| crystal | space group | functional | result |
|---|---|---|---|
| WBiNaTeO$_{8}$ | I-4 | r²SCAN+SOC | spin-orbit-induced spin splitting in the valence band 72 meV; conduction-electron spin splitting 390 meV |
| Na3Cr2P3S12 | P21/c | r2SCAN | average Bader volume of Na 11.0 Å³; average Bader volume of Cr 9.8 Å³; average Bader volume of P 10.1 Å³; average Bader volume of S 31.6 Å³ |
| MnYCsCl$_{6}$ | P312 | r²SCAN+U+rVV10 | average Cs Bader charge 0.90 e; average Y Bader charge 2.19 e; average Mn Bader charge 1.46 e; average Cl Bader charge -0.76 e |
| Zn2MoO4(SeO3) | P21 | r2SCAN | effective mass of holes at 40° to the c-axis 3.0 m_e; hole effective mass along b 7.5 m_e; hole mass 40° off the bc-plane normal 8.2 m_e |
| HfRh2Sn2 | Pmmn | r2SCAN | imaginary part of the dielectric constant due to interband transitions at 0.5 eV 30; imaginary part of the dielectric constant due to interband transitions at 0.75 eV 24; imaginary part of the dielectric constant due to interband transitions at 1 eV 24; imaginary part of the dielectric constant due to interband transitions at 1.25 eV 22; imaginary part of the dielectric constant due to interband transitions at 1.5 eV 20; imaginary part of the dielectric constant due to interband transitions at 2 eV 14 |
| AgRb$_{2}$CsF$_{4}$ | Cmcm | r²SCAN+SOC | spin-orbit-induced spin splitting in the valence band 0.00 meV; valence-band spin-splitting coefficient α 0.00 eV Å; conduction-electron spin splitting 0.00 meV; SOC-induced spin-splitting parameter α (conduction band) 0.00 eV Å |
| Bi$_{2}$SnGa | P4/mmm | r²SCAN+rVV10 | average Ga Bader charge 0.06 e; average Sn Bader charge 0.11 e; average Bi Bader charge -0.08 e |
| SnNi$_{5}$P | P4/mmm | r2SCAN | Ni-3d N(E$_{F}$) per eV per Ni atom 0.63; Sn-5s N(E$_{F}$) per eV per Sn atom 0.029; Sn-5p N(E$_{F}$) per eV per Sn atom 0.46; P-3p N(E$_{F}$) per eV per P atom 0.32 |
| VSrNaF$_{6}$ | P312 | r²SCAN+U | volume 14.9 Å^3/atom |
| InCo$_{2}$Np$_{2}$ | P4/mbm | r2SCAN | L* value 79; CIE a* 2; CIELAB yellow-blue coordinate b* 2; chroma C* 3 |
| CaN$_{2}$Br$_{2}$ | C2/m | HSE06 | calculated bandgap 6.30 eV |
| AlTaZrC | P-3m1 | r2SCAN | density of states at the Fermi level with spin-orbit coupling 0.34 per eV per atom; E$_{coh}$ (SOC) 6.72 eV/atom |
| H$_{3}$O$_{5}$LiS | Pna2$_{1}$ | r2SCAN | closest H–O contact distance 1.01 Å; closest S–O contact distance 1.46 Å; closest Li–O contact distance 1.91 Å |
| NiAg$_{6}$F$_{8}$ | R-3 | r²SCAN+U | stiffness matrix element C$_{11}$ 97.9 GPa; stiffness matrix element C$_{12}$ 63.4 GPa; stiffness matrix element C$_{13}$ 69.9 GPa; stiffness matrix element C$_{33}$ 108 GPa; stiffness matrix element C$_{44}$ 17.3 GPa; stiffness matrix element C$_{14}$ -5.5 GPa |
| AgCu$_{3}$Pd$_{2}$ | P4/mmm | r2SCAN | stiffness matrix element C$_{11}$ 168 GPa; stiffness matrix element C$_{12}$ 152 GPa; stiffness matrix element C$_{13}$ 143 GPa; stiffness matrix element C$_{33}$ 181 GPa; stiffness matrix element C$_{44}$ 93.4 GPa; stiffness matrix element C$_{66}$ 99.0 GPa |
| MoTaO$_{5}$ | C2/c | r²SCAN+U | stiffness matrix element C$_{11}$ 541 GPa; stiffness matrix element C$_{12}$ 54.4 GPa; stiffness matrix element C$_{13}$ 129 GPa; stiffness matrix element C$_{22}$ 459 GPa; stiffness matrix element C$_{23}$ 144 GPa; stiffness matrix element C$_{33}$ 280 GPa |
| Cu3Mn3Te8 | R-3m | r2SCAN | ρλ figure of merit along the worst transport axis 20.4 ×10⁻¹⁶ Ω m²; degree of spin polarization of the current 52 % |
| MnCuKSe$_{2}$S | Cmcm | r2SCAN | net magnetic moment μ 0.52 μB/atom |
| TaV2Ga | P4/mmm | r2SCAN | dip position in the reflection spectrum 460 nm; reflectance at the dip 46 % |
| C$_{6}$H$_{14}$N$_{8}$O$_{2}$ | C2/c | r²SCAN+rVV10 | calculated density 1.48 g/cm3 |
| Tl2CuHgCl5 | Cmc21 | r²SCAN+rVV10 | occupied Hg 5d band center relative to the valence band maximum -7.24 eV; electron occupation of the 3p subshell per chlorine atom 5.5; occupied Cl 3p band center relative to the valence band maximum -3.91 eV |
| IrNiLa$_{2}$ | P2$_{1}$/m | r2SCAN | stiffness matrix element C$_{46}$ 5.3 GPa |
| SrTi4N6 | Cmcm | r2SCAN | volume 11.0 Å^3/atom |
| LaTl$_{2}$KCl$_{6}$ | P2$_{1}$/c | r²SCAN+rVV10 | main component V$_{zz}$ of the EFG tensor at K 1.05 ×10²¹ V/m²; asymmetry parameter η of the K EFG tensor 0.33; modulus of the potassium nuclear quadrupole coupling e²Qq/h 1.54 MHz; position of the highest-frequency peak in the potassium NQR spectrum 0.782 MHz; main component V$_{zz}$ of the EFG tensor at Tl 4.69 ×10²¹ V/m²; asymmetry parameter η of the Tl EFG tensor 0.60 |
| Y$_{3}$SI$_{7}$ | P3m1 | r²SCAN+rVV10 | E$_{f}$ -1.72 eV/atom |
| RhMg$_{3}$Sc$_{4}$ | P4/mmm | r2SCAN | E$_{f}$ -0.28 eV/atom |
| GaPd$_{2}$Hf$_{2}$Sb | I-42d | r2SCAN | stiffness matrix element C$_{11}$ 196 GPa; stiffness matrix element C$_{12}$ 108 GPa; stiffness matrix element C$_{13}$ 107 GPa; stiffness matrix element C$_{33}$ 194 GPa; stiffness matrix element C$_{44}$ 73.8 GPa; stiffness matrix element C$_{66}$ 73.7 GPa |
| GdH$_{2}$Cl | R-3m | r²SCAN+rVV10 | occupied Cl 3p band center relative to the valence band maximum -3.94 eV |
| Bi$_{3}$PtSr | Pmn2$_{1}$ | r²SCAN+rVV10 | Re ε$_{r}$ at 633 nm wavelength 0.64; Im(ε) at 633 nm 17 |
| Ir$_{3}$Ni$_{7}$ | C2/m | r2SCAN | ρλ figure of merit along the worst transport axis 12.0 ×10⁻¹⁶ Ω m²; degree of spin polarization of the current 17 % |
| Ni$_{5}$CoTi$_{6}$ | C2/m | r2SCAN | ρλ figure of merit along the worst transport axis 27.0 ×10⁻¹⁶ Ω m²; degree of spin polarization of the current -32 % |
| AgPdHf | C2/m | r2SCAN | closest Hf–Pd contact distance 2.76 Å; nearest-neighbour spacing d(Ag–Ag) 2.83 Å |